Calculated properties

We ran r2SCAN on MoSi2(110)/Si(111) junction with Pt replacing Mo at the interface (at a coverage of 1.95 × 10¹⁴ atoms cm⁻²) (remark: another sort of site lies lower; a nearly equal site gives another shift; a lone dopant may differ; an idealized interface; this method failed its lab check) and found that its barrier height for electrons (ΦB,n) is 0.20 eV and its Schottky barrier height for holes is 0.58 eV.

When a P63/mmc Hf2S(0001)/Fm-3m LiF(100) stack is calculated with r2SCAN+rVV10 with HSE06 band edges (remark: this method failed a lab check: a barrier's change between two metals on one substrate), the φBn is 4.89 eV and the φBp is 6.96 eV.

When a P63/mmc CrSb(0001)/R-3m UO2F2(0001) stack is calculated with r2SCAN+rVV10 with HSE06 band edges (remark: this method failed a lab check: a barrier's change between two metals on one substrate), the φBn is 1.10 eV and the φBp is 3.21 eV.

When monolayer SnSe on Rh(100) is calculated with r2SCAN+rVV10 with HSE06 band edges (remark: the sheet didn't stay whole; this method failed a lab check: a barrier's change between two contacts, against spectra), the φBn is 0.386 eV and the φBp is 1.159 eV.